Calculated properties

Task: estimate the r2SCAN result for Mnᵢ diffusion in c-boron arsenide (path: the lowest for long-range travel, charge +1) (remark: not checked against measurements).
Answer: lowest principal component of the activation elastic dipole tensor, transition state minus the orientation average of the ground state (positive if the crystal expands) -3.3 eV, intermediate principal component of the activation elastic dipole, saddle point minus orientation-averaged ground state (positive if it expands the crystal) 3.8 eV and maximum eigenvalue of the elastic dipole difference P_saddle − ⟨Pgs⟩, with ⟨ ⟩ the average over orientations (positive = expansive) 14.6 eV

Q: What does rev-vdW-DF2//r²SCAN+rVV10 give for the removal of one surface atom as SiH4(g) on 4H-SiC(000-1), with one H on each top C atom, after adsorbing 6.1 H per nm² (0.98 nm² cell) (remark: not checked against measurements; a rebuilt layer, which a real surface needn't reach; an upper bound; on the hexagonally stacked one of this polytype's two terraces)?
A: The removal energy of the most easily removed site found, with surface species providing any ligands is 4.04 eV.

Task: estimate the HSE06 ΔSCF on r²SCAN+rVV10 geometries result for a C atom (in C6H16HfN2; bonded to 3 H and C; one of 2 alike) of the adsorbed product of the step O-H* + O-Hf(NEtMe)3* → (O)2Hf(NEtMe)2* + HNEtMe (earlier: Hf(NEtMe)4 binds at O-H and loses NEtMe as HNEtMe) on hydroxyl-covered monoclinic ZrO₂(1̄11) with a bridging OH density of 4.5 × 10¹⁴ cm⁻² (surface coverage 0.75 nm⁻²) (remark: its lab check passed, but had no case like this; the product may have lower forms).
Answer: C 1s binding energy (referenced to the vacuum level of the adsorbate-free surface, calibrated to one measured line) 289.52 eV

Q: What does optB88-vdW on rev-vdW-DF2 geometries give for an ordered monolayer of the phosphonic acid C4H11O3P (R-PO(OH)2 → RPO3H* + ½ H2, R = butyl) on adsorbate-free NiAl(110) (remark: not checked against measurements; a small difference, which magnifies errors)?
A: The reaction energy per additional molecule as coverage goes from 3.46 to 4.33 nm⁻² (negative if favourable) is -3.3 eV.

Task: estimate the LDA on r²SCAN+rVV10 geometries result for a short-circuited TiN(111)/Hf₀.₅Zr₀.₅O₂(001)/TiN(111) capacitor with a polar Pca2_1 film and Ti-terminated electrodes (8 cation planes thick, ordered alloy, rock-salt TiN strained to fit the film, single domain, polarization counted from cubic fluorite, with Ga in place of all the outermost cations and 1/2 O removed for each outermost cation at its top interface) (remark: not checked against measurements; an interface reacted; such voltages were far off in lab checks, mostly with the wrong sign).
Answer: (φn^top − φn^bottom)/e at zero displacement field 1.31 V

Q: What does r2SCAN give for an O atom (neighbours Ga at 1.86 Å (which has 4 O), Zn at 1.97 Å (4 O), Zn at 2.10 Å (4 O), In at 2.39 Å (6 O)) in non-crystalline In–Ga–Zn oxide with [In]:[Ga]:[Zn] = 1:1:2 (quenched structure 7, no defects) (remark: not checked against measurements; a learned potential made the glass)?
A: The initial-state O 1s core-level binding energy shift relative to the O average in the defect-free film is 0.48 eV.

Task: estimate the ωB97M-V with measured sublimation enthalpies result for the reaction RuCp2(g) + 45/4 O2(g) → Ru(s) + 10 CO2(g) + 5/2 H2(g) + 5/2 H2O(g) (remark: this method missed its lab check).
Answer: ΔH_298K for the reaction -48.48 eV

Q: What does PBEsol give for sphalerite-type AlN with 8.33% Ti occupancy of the cation sites and 8.33% C occupancy of the anion sites (zero external stress, random alloy modelled by one Al₄₄Ti₄C₄N₄₄ SQS) (remark: not checked against measurements)?
A: The ΔE vs. wurtzite (B4) is 45.9 meV per formula unit.

Task: estimate the rev-vdW-DF2 result for the band of the antisymmetric C-H stretch of CH3 bonded to N (the lower in wavenumber of 2 such; 2 modes per cell) at the reacting site before the step O-H* + O-SiMe2(NMe2)* → (O)2SiMe2* + HNMe2 (earlier: SiMe2(NMe2)2 binds at O-H and loses NMe2 as HNMe2) on hydroxylated (0001) surface of α-Al₂O₃ at a bridging OH coverage of 15.3 nm⁻² (computational cell 1.4 nm² in area).
Answer: avg. bond length (stretching bonds) 1.109 Å

Task: estimate the r²SCAN on r²SCAN+rVV10 geometries result for a C atom (bonded to 3 H and N; one of 6 alike) of intact adsorbed HfCp(NMe2)3 on bare Mo(110) (coverage 0.89 per nm²) (remark: partly dissociated, with a bond stretched by over 18%; the hole is probably overscreened in this small cell; a charge-transfer final state, so the main line may lie higher).
Answer: number of electrons gained by the adsorbate on core-hole formation from Bader analysis, which overestimates the charge transfer 0.72

Task: estimate the LC-ωPBE-D3(BJ)/SMD//B3LYP-D4 result for hydrolysis of the Ge–Si bond in the SiGe cluster model GeH₂(SiH₃)-SiH₃ by H2O in aqueous solution (model with 6 extra explicit waters, reacting directly in pure water without forming an adduct) (remark: this method missed its lab check; in ωB97M-V/SMD it lies below a neighboring minimum, so is no barrier from that side).
Answer: G(TS2, 2 H transfers) − G(separated reactants) at 25 °C 185.0 kJ/mol

Q: What does ωB97M-V//ωB97X-D3(BJ) give for the gas-phase ligand exchange Ta(CH3)3Cl2 + SiH3N(CH3)2 → Ta(N(CH3)2)(CH3)3Cl + SiH3Cl?
A: The Eckart tunneling correction factor for the highest transition state at 100 °C is 1, the Eckart tunneling correction factor for the highest transition state at 200 °C is 1, the Eckart tunneling correction factor for the highest transition state at 300 °C is 1 and the Eckart tunneling correction factor for the highest transition state at 400 °C is 1.

Task: estimate the RPBE result for diffusion of the interstitial F along the coincidence interface of Al-terminated θ-CuAl2(001) with O-terminated α-quartz SiO2(0001) (surface cell ratio 3:5, misorientation 15°, ε1 = 3.5% and ε2 = -0.4% in SiO₂) (remark: the same calculation in r2SCAN missed its lab check; an idealized interface).
Answer: segregation energy relative to the same defect in bulk CuAl₂ (negative = favourable) -1.80 eV

Task: estimate the HSE06-D3(BJ)//r²SCAN+rVV10 result for the reaction Al* + F* + SiCl4(g) → AlCl* + SiFCl3(g) at a top Al atom (originally bonded to 6 F) on 6-coordinate surface site on α-AlF₃(011̄2) (periodic surface cell, 1.92 nm² in area) (remark: not checked against measurements).
Answer: reaction energy of ligand uptake -0.18 eV

Q: What does r²SCAN on HSE06 geometries give for the scandium–zinc complex (Sc_Ga–Zn_Ga) in wurtzite gallium nitride (P6₃mc) (charge 0, spin 1/2, about Cs symmetry, nucleus: Ga with 4 N at 1.93 to 1.96 Å, 1.95 Å from the atom with the most spin, mean of 2 alike)?
A: The nuclear quadrupole coupling constant (NQCC) of gallium-69 is 11.4 MHz and the site spin magnetisation (Voronoi-cell integration) is -0.004 electrons.

Task: estimate the ωB97M(2) with measured sublimation enthalpies and rev-vdW-DF2's formation energy of the solid result for the reaction Ti(C6H6)2(g) + 3 SiH2Cl2(g) → TiSi(s) + 2 C6H6(g) + 2 SiHCl3(g) + 2 H2(g) (remark: the same calculation in ωB97M-V missed its lab check).
Answer: ΔH_298K for the reaction -1.84 eV

Task: estimate the ωB97M-V/SMD//B3LYP-D4 result for the aqueous-phase hydrolysis of the Ge-O linkage by H₃O⁺ in the Ge(SiH₃)₃-OH cluster representing SiGe (explicit solvation by 3 further H2O, 1 mol dm⁻³ etchant, by an associative mechanism) (remark: this method missed its lab check; the change with temperature is unreliable).
Answer: activation free energy at 80 °C (largest rise from the reactants or any earlier minimum) 45.4 kJ/mol, log10(k_Eyring/s⁻¹) per bond at 80 °C with 1 mol/L etchant 6.1, activation free energy at 160 °C (largest rise from the reactants or any earlier minimum) 60.2 kJ/mol and log10(k_Eyring/s⁻¹) per bond at 160 °C with 1 mol/L etchant 5.7

Task: estimate the dielectric-dependent r²SCAN hybrid on r²SCAN geometries result for Si-site Hf at a full 60° dislocation in silicon (Fd3̄m) (Burgers vector 1/2⟨110⟩, line along ⟨110⟩, glide plane (111), core structure: glide set, with a 5/7 ring and its core atoms paired along the line, one defect per 15.4 Å of line) (remark: the same calculation in r2SCAN missed its lab check).
Answer: defect–dislocation interaction energy at defect charge q = 0, with attraction counted as positive 1.49 eV

Q: What does HSE06-D3//r²SCAN+rVV10 give for GeH4 adsorbed on bare rutile TiO2(110) (coverage 0.87 per nm², reacted: split into GeH3 (on O) and H (on O), 1 Ge-H bond opened) (remark: not checked against measurements; electrons probably enter the slab's conduction band, so it's sensitive to the cell and method; depends on the slab's thickness; other products may be lower)?
A: The energy of reactive adsorption from the gas phase, negative for exothermic adsorption is -0.43 eV.

Task: estimate the LC-ωPBE-D3(BJ)/SMD//B3LYP-D4 result for the aqueous cleavage of the Hf-O bond of Hf(OH)3-OZr(OH)3 (a cluster model of doped or mixed HfO2) by water (pure-water hydrolysis, 3 explicit water molecules added) (remark: this method missed its lab check; includes the metal's uptake of water; the metal may hold too few waters; forms with a further bridge, which can be much lower, were left out).
Answer: Gibbs free energy of association of the separated reactants into the reactant complex at 25 °C -97.6 kJ/mol, activation free energy ΔG‡ for breaking the Hf-O bond at 25 °C (referenced to infinitely separated reactants) -43.9 kJ/mol and Gibbs free energy of the product complex relative to the separated reactants at 25 °C -62.7 kJ/mol

Q: What does r²SCAN on HSE06 geometries give for the phosphorus–vacancy complex (P_Si–V_O) in zirconium silicate (I4₁/amd) (charge 0, spin 1/2, about Cs symmetry, nucleus: Zr with 7 O at 2.12 to 2.28 Å, 3.67 Å from the atom with the most spin)?
A: The site spin magnetisation (Voronoi-cell integration) is 0.169 electrons.

Task: estimate the r²SCAN+rVV10//rev-vdW-DF2 result for Si₃H₈* → SiH₃SiH₂SiH₂* + H* on the Si-terminated CoSi₂(111) surface with 6.3 CH₂CHCH₂/nm² preadsorbed (slab area 1.12 × 10⁻¹⁴ cm² per cell) (remark: the same calculation in rev-vdW-DF2 missed its lab check on clean surfaces' barriers; the surface itself rearranges; the layer rearranges into a higher form than its reference, and a lower one may exist; an adsorbed state may be short-lived; the barrier may be too high, as the path starts above the reactants' lowest state; the search may have missed a lower arrangement of the layer; a lower path may have been missed; only an estimate, as no saddle converged).
Answer: activation barrier for the back reaction starting from separately adsorbed products 0.72 eV

Task: estimate the G0W0@ωB97X-D3(BJ)//ωB97X-D3(BJ) result for gaseous As(iPr)3 (name: triisopropylarsine) (remark: not checked against measurements).
Answer: binding energy of occupied level 13, counted from the highest, with levels of like energy grouped 20.3 eV, binding energy of occupied level 14, counted from the highest, with levels of like energy grouped 22.2 eV, binding energy of occupied level 15, counted from the highest, with levels of like energy grouped 24.6 eV and binding energy of occupied level 16, counted from the highest, with levels of like energy grouped 25.1 eV

Task: estimate the LDA result for polar orthorhombic (Pca21) HfO2 with Y on 6.25% of the cation sites and Nb on 6.25% of the cation sites ((001) film at +2% biaxial strain, one quasi-random Hf28Y2Nb2O64 cell, uniform polarization reversal with oxygen crossing the cation planes, through Pbcm) (remark: the same calculation in r2SCAN+rVV10 missed its lab check; real films switch at far lower fields).
Answer: intrinsic coercive field from the maximum slope of the switching path, forward 16.4 MV/cm and intrinsic Ec from the steepest slope of the path (backward) 16.5 MV/cm